First-principles data

Calculations on trigonal InAl₅N₆ (#156) with DFT-r2SCAN yield a formation energy of -1.31 eV per atom. With DFT-HSE06, we obtain for tetragonal SrZrAu₂ (#123) a formation energy of -0.53 eV per atom. Calculations on tetragonal Nb₂Ag (#140) with DFT-r2SCAN yield a formation energy of 0.47 eV per atom. With DFT-PBEsol, we obtain for tetragonal Tl₂CaGeS₄ (#121) a formation energy of -0.80 eV per atom. Calculations on tetragonal La₄Rh₄PbSi₃ (#107) with DFT-HSE06 yield a formation energy of -0.99 eV per atom. With MACE-MPA-0 (machine-learned potential), we obtain for tetragonal Ga₂GeS (#122) a formation energy of -0.28 eV per atom. Calculations on tetragonal HfTiNbCu (#99) with DFT-r2SCAN yield a formation energy of -0.01 eV per atom. With DFT-HSE06, we obtain for monoclinic PdPt₃Ag₂S₆ (#12) a formation energy of -0.43 eV per atom. With DFT-r2SCAN, we obtain for tetragonal Mg₂SnGeP₄ (#82) a formation energy of -0.40 eV per atom. With LAK, we obtain for MgPbSe2 (Pmn21) (remark: doubtful: it includes the strain energy of another functional's geometry) a formation energy of -0.90 eV per atom. Calculations on rhombohedral CdGaAsS (#160) with PET-OMAD-S+D3(BJ) (machine-learned potential) yield a formation energy of -0.47 eV per atom. Calculations on rhombohedral HfWTi₂C₄ (#160) with DFT-PBEsol yield a formation energy of -0.72 eV per atom. With DFT-r2SCAN, we obtain for trigonal RuCu₂Al₂ (#156) a formation energy of -0.19 eV per atom. With DFT-r2SCAN, we obtain for CuAl2-type diiron boride a formation energy of -0.24 eV per atom. Experimentally, it has a formation enthalpy of -71.2 kJ/mol, or -0.246 eV/atom (tetragonal). With DFT (LDA), we obtain for rhombohedral WRu₃Ge₄ (#146) a formation energy of -0.14 eV per atom. With SevenNet-0 (machine-learned potential), we obtain for monoclinic Cd₄SSe₂Te (#8) a formation energy of -0.59 eV per atom.